{"compound": "Ag6InGa5", "space_group": "C2/m, monoclinic", "method": "r2SCAN", "distance between the nearest silver and gallium atoms [angstrom]": 2.69, "distance between the nearest silver and indium atoms [angstrom]": 2.83}
{"compound": "NaCuCd2F8", "space_group": "Cmmm, orthorhombic", "method": "r2SCAN", "principal EFG component V_zz at the Na site [×10²¹ V/m²]": -1.98, "asymmetry parameter of the electric field gradient at Na": 0.84, "magnitude of e²qQ/h at the Na site [MHz]": 4.99, "highest pure quadrupole resonance frequency of sodium [MHz]": 2.77, "principal EFG component V_zz at the Cu site [×10²¹ V/m²]": 3.06, "asymmetry parameter of the electric field gradient at Cu": 0.09}
{"compound": "Li2ThSnS4", "space_group": "P2/m, monoclinic", "method": "r2SCAN", "electron band mass [mₑ]": 0.99}
{"compound": "Ba2Sc2Sb2As", "space_group": "I4/mmm, tetragonal", "method": "r²SCAN+rVV10", "imaginary part of the dielectric constant due to interband transitions at 0.5 eV": 19, "imaginary part of the dielectric constant due to interband transitions at 0.75 eV": 7.9, "imaginary part of the dielectric constant due to interband transitions at 1 eV": 5.0, "imaginary part of the dielectric constant due to interband transitions at 1.25 eV": 6.9, "imaginary part of the dielectric constant due to interband transitions at 1.5 eV": 6.6, "imaginary part of the dielectric constant due to interband transitions at 2 eV": 10}
{"compound": "Hf4CuC3", "space_group": "P63/mmc, hexagonal", "method": "r2SCAN", "Fermi-level density of states g(E_F) in the presence of SOC [per eV per atom]": 0.36, "cohesive energy E_c including the spin-orbit interaction [eV atom⁻¹]": 7.16}
{"compound": "EuAl2As2O7", "space_group": "R32", "method": "r2SCAN", "distance between the nearest aluminum and oxygen atoms [angstrom]": 1.69, "distance between the nearest arsenic and oxygen atoms [angstrom]": 1.79, "distance between the nearest europium and oxygen atoms [angstrom]": 2.59}
{"compound": "BaCu2SiSe3S", "space_group": "P1", "method": "r²SCAN+rVV10 shifted to the HSE06 gap", "RI (long-wavelength limit)": 2.48, "electronic dielectric constant": 6.17, "refractive index at a wavelength of 589 nm": 2.67, "birefringence in the long-wavelength limit": 0.250, "double refraction for 589 nm light": 0.327, "direct absorption onset at α = 1 μm⁻¹ [eV]": 2.93}
{"compound": "Hf3IrC", "space_group": "Cmcm, orthorhombic", "method": "r2SCAN", "density of states at the Fermi energy [per eV per atom]": 0.75}
{"compound": "C39H31NO4S", "space_group": "P1, triclinic", "method": "r2SCAN", "r²SCAN energy gap without spin-orbit interaction [eV]": 2.61}
{"compound": "η-W4Co2C", "method": "r2SCAN", "average QTAIM charge of W [e]": 0.66, "average QTAIM charge of Co [e]": -0.41, "average QTAIM charge of C [e]": -1.83}
{"compound": "Eu(NH3)(BH4)2", "space_group": "Pnma, orthorhombic", "method": "r2SCAN", "E_form [eV atom⁻¹]": -0.41}
{"compound": "NiPt(BO3)2", "space_group": "R-3, rhombohedral", "method": "r²SCAN+U", "hydrostatic pressure coefficient of the energy gap [meV/GPa]": 14.4, "calculated change in band gap per unit volumetric strain [eV]": -2.61, "calculated logarithmic volume derivative of the minimum direct bandgap [eV]": -2.24, "logarithmic derivative of the magnetic moment with respect to volume": -0.04, "hydrostatic bulk modulus [GPa]": 181}
{"compound": "La2RhAu3Ge4", "space_group": "P-4m2", "method": "r2SCAN", "imaginary part of the dielectric constant due to interband transitions at 3 eV": 11, "imaginary part of the dielectric constant due to interband transitions at 5 eV": 8.2}
{"compound": "AgMgPO4", "space_group": "I-4", "method": "HSE06", "calculated min. direct gap [eV]": 4.70, "calculated band gap with SOC [eV]": 4.10}
{"compound": "TaVSb4", "space_group": "Cm, monoclinic", "method": "r2SCAN", "Fermi-level density of states g(E_F) in the presence of SOC [per eV per atom]": 0.15}
{"compound": "RuCuGa2", "space_group": "P4/mmm, tetragonal", "method": "r2SCAN", "imaginary part of the dielectric constant due to interband transitions at 3 eV": 17, "imaginary part of the dielectric constant due to interband transitions at 5 eV": 11}
{"compound": "TlAgCeF6", "space_group": "P-31c", "method": "r2SCAN", "average volume per atom [Å3/atom]": 20.7}
{"compound": "BaBiSe2F", "space_group": "P4/nmm, tetragonal", "method": "r2SCAN", "r²SCAN energy gap without spin-orbit interaction [eV]": 0.88}
{"compound": "YMgRu", "space_group": "P-62m, hexagonal", "method": "r2SCAN", "remark": "metallic, and in good metals electrons carry most of the heat", "Pugh ratio (K/G)": 2.30, "longitudinal sound velocity [km/s]": 4.86, "shear sound velocity [km/s]": 2.55, "Debye sound velocity v_D [km/s]": 2.85, "Debye temperature T_D [K]": 311, "κ_min [W/m-K]": 0.74}
{"compound": "Ag3Cl5F", "space_group": "P-1, triclinic", "method": "r²SCAN+rVV10", "E_form [eV atom⁻¹]": -0.66}
{"compound": "Y6AgGe2S14", "space_group": "P1, triclinic", "method": "r2SCAN", "VB1–VB2 splitting in the spin channel of the VBM [eV]": 0.01}
{"compound": "Na2CuPuCl8", "space_group": "P-1, triclinic", "method": "r²SCAN+rVV10 shifted to the HSE06 gap", "RI (long-wavelength limit)": 1.83, "electronic dielectric constant": 3.35, "refractive index at a wavelength of 589 nm": 1.92, "birefringence in the long-wavelength limit": 0.164, "double refraction for 589 nm light": 0.249, "direct absorption onset at α = 1 μm⁻¹ [eV]": 2.46}
{"compound": "Li2UI6", "space_group": "P-31m", "method": "r²SCAN+rVV10", "average volume per atom [Å3/atom]": 36.1}
{"compound": "Ca7Mg2N6", "space_group": "C2/m", "method": "r2SCAN", "Pugh ratio (K/G)": 1.77, "longitudinal sound velocity [km/s]": 7.10, "shear sound velocity [km/s]": 4.03, "Debye sound velocity v_D [km/s]": 4.48, "Debye temperature T_D [K]": 527, "κ_min [W/m-K]": 1.3}
{"compound": "WNCl3", "space_group": "P-1", "method": "r²SCAN+rVV10", "energy above the hull (EAH) [meV/atom]": 3, "atomization energy per atom [eV atom⁻¹]": 4.39, "mass density [g/cm3]": 4.09, "formation energy E_f calculated with spin–orbit coupling (SOC) [eV atom⁻¹]": -0.956}
{"compound": "YFeGe2", "space_group": "Pnma, orthorhombic", "method": "r2SCAN", "ρλ product along the least favorable axis [×10⁻¹⁶ Ω m²]": 40.6}
{"compound": "TiCuSi2", "space_group": "P4/nmm", "method": "r2SCAN", "compression modulus [GPa]": 141}
{"compound": "LaTaIr2Al", "space_group": "I-4m2, tetragonal", "method": "r2SCAN", "imaginary part of the dielectric constant due to interband transitions at 0.5 eV": 59, "imaginary part of the dielectric constant due to interband transitions at 0.75 eV": 53, "imaginary part of the dielectric constant due to interband transitions at 1 eV": 31, "imaginary part of the dielectric constant due to interband transitions at 1.25 eV": 21, "imaginary part of the dielectric constant due to interband transitions at 1.5 eV": 18, "imaginary part of the dielectric constant due to interband transitions at 2 eV": 15}
{"compound": "HfIrPtZn", "space_group": "I-4m2, tetragonal", "method": "r2SCAN", "average interband ε₂ between 800 and 2500 nm": 12}
{"compound": "NiTiO3", "space_group": "P1, triclinic", "method": "r²SCAN+U shifted to the HSE06 gap", "RI (long-wavelength limit)": 2.26, "electronic dielectric constant": 5.13, "refractive index at a wavelength of 589 nm": 2.35, "birefringence in the long-wavelength limit": 0.087, "double refraction for 589 nm light": 0.095, "Abbe number V_d": 20}
{"compound": "La3MoO6", "space_group": "R-3, rhombohedral", "method": "r²SCAN+U", "Curie–Weiss temperature [K]": -4.3}
{"compound": "RbMg2PuCl8", "space_group": "P-1, triclinic", "method": "r²SCAN+rVV10 shifted to the HSE06 gap", "direct absorption onset at α = 1 μm⁻¹ [eV]": 5.72, "calculated excess of the optical onset over the energy gap [eV]": 2.08, "direct absorption onset at α = 10 μm⁻¹ [eV]": 6.14, "direct absorption coefficient at 589 nm [per μm]": 0.00, "ideal solar cell efficiency for a 0.5 μm thick absorber with direct absorption only [%]": 0.1}